DFT results

Crystal; Symmetry; Theory; Average electron effective mass [mₑ]
CsF₄Ti; P4/nmm; r²SCAN+U; 32.00
Gd₂HfO₅; C2/c; r2SCAN; 2.00